With transition-state theory with Eckart tunneling on PW6B95-D3(BJ)//ωB97X-D3(BJ), we obtain for the formation of Ru(NH2NH)(OH)F4 from RuOF4 and N2H4 via gas-phase addition (remark: not checked against measurements; needs a change of spin, so may be far slower; another path, which needs no crossing of spins, may set the rate; overstated, as the saddle lies below the reactants; may be far slower at low pressure) a log10 of the rate constant in cm³ molecule⁻¹ s⁻¹ (100 °C, triplet path, high-pressure limit) of -11.5, a log10 of the rate constant in cm³ molecule⁻¹ s⁻¹ (200 °C, triplet path, high-pressure limit) of -11.7, a log10 of the rate constant in cm³ molecule⁻¹ s⁻¹ (300 °C, triplet path, high-pressure limit) of -11.7 and a log10 of the rate constant in cm³ molecule⁻¹ s⁻¹ (400 °C, triplet path, high-pressure limit) of -11.8.

Calculations on the vapour-phase ligand metathesis SiH(N(CH3)2)3 + BH3 → SiH2(N(CH3)2)2 + BH2N(CH3)2 with transition-state theory with Eckart tunneling on ωB97M-V//ωB97X-D3(BJ) (remark: not checked against measurements; overstated, as the saddle lies below the reactants) yield a log10 of the rate constant in cm³ molecule⁻¹ s⁻¹ (100 °C, high-pressure limit) of -9.6, a log10 of the rate constant in cm³ molecule⁻¹ s⁻¹ (200 °C, high-pressure limit) of -10.3, a log10 of the rate constant in cm³ molecule⁻¹ s⁻¹ (300 °C, high-pressure limit) of -10.9 and a log10 of the rate constant in cm³ molecule⁻¹ s⁻¹ (400 °C, high-pressure limit) of -11.4.

With transition-state theory with Eckart tunneling on ωB97M-V//ωB97X-D3(BJ), we obtain for the gas-phase protolysis SiHCl3 + (CH3)3CNH2 → SiHCl2NHC(CH3)3 + HCl (remark: this method missed its lab check on rates) a log10 of the rate constant in cm³ molecule⁻¹ s⁻¹ (100 °C, high-pressure limit) of -19.8, a log10 of the rate constant in cm³ molecule⁻¹ s⁻¹ (200 °C, high-pressure limit) of -18.9, a log10 of the rate constant in cm³ molecule⁻¹ s⁻¹ (300 °C, high-pressure limit) of -18.3 and a log10 of the rate constant in cm³ molecule⁻¹ s⁻¹ (400 °C, high-pressure limit) of -17.9.

Calculations on the reaction of Sn(CH3O)2Cl2 with CH3OH to form Sn(CH3O)3Cl and HCl in the gas phase with transition-state theory with Eckart tunneling on PW6B95-D3(BJ)//ωB97X-D3(BJ) (remark: the same calculation in ωB97M-V missed its lab check on rates) yield a log10 of the rate constant in cm³ molecule⁻¹ s⁻¹ (100 °C, high-pressure limit) of -21.2, a log10 of the rate constant in cm³ molecule⁻¹ s⁻¹ (200 °C, high-pressure limit) of -19.8, a log10 of the rate constant in cm³ molecule⁻¹ s⁻¹ (300 °C, high-pressure limit) of -18.8 and a log10 of the rate constant in cm³ molecule⁻¹ s⁻¹ (400 °C, high-pressure limit) of -18.1.